First-principles data

compound & space group & method & result \\
\hline
triclinic Ni3OF5 & P1, #1 & r²SCAN+U & C24 -19.6 GPa; C25 0.3 GPa; C26 -0.2 GPa; C34 -20.1 GPa; C35 0.5 GPa; C36 0.1 GPa \\
tetragonal YZr2Ga9 intermetallic & P4/mmm, #123 & DFT-r2SCAN & plasma frequency 5.95 eV; root mean square (RMS) electron velocity on the Fermi surface 8.72 ×10⁵ m/s; ρ·λ 13.1 ×10⁻¹⁶ Ω m²; plasma frequency along the direction where it is lowest 5.93 eV; maximum plasma frequency 5.98 eV; ρ_0λ along the best axis 12.9 ×10⁻¹⁶ Ω m² \\
triclinic francium chloride (FrCl4) & P1, #1 & r²SCAN+rVV10 shifted to the HSE06 gap & principal index of refraction at λ = 589 nm with vibration direction 40° from c 1.61; n (λ = 589 nm, E at 50° to a) 2.00; real part of the refractive index at 589 nm with the electric field 47° off the b axis 2.87 \\
C18H20N4O6 & P-1 & r²SCAN+rVV10 & electron effective mass m_e* along the a direction 1.5 m₀ \\
K7NbAs4 & Pmn21 & r²SCAN+rVV10 & VB1–VB2 splitting 0.00 eV \\
orthorhombic Mg8Pd2Pt intermetallic & Immm, #71 & DFT-r2SCAN & interband ε_2 at 0.5 eV 107; interband ε_2 at 0.75 eV 75; interband ε_2 at 1 eV 42; interband ε_2 at 1.25 eV 27; interband ε_2 at 1.5 eV 16; interband ε_2 at 2 eV 6.9 \\
monoclinic thallium indium gallium bromide (Tl2InGaBr4) & P2/m, #10 & r²SCAN+rVV10 & VB1–VB2 splitting 0.56 eV \\
Y3Ir3Al & Cmcm & DFT-r2SCAN & hyperbolic bandwidth 0.00 eV; interband ε_2 averaged over 800–2500 nm 38 \\